Mn3Ge (Pm-3m) (+3% uniaxial strain along [001]) was studied in PET-OMat-S (machine-learned potential), where its volume equals 12.3 Å³/atom.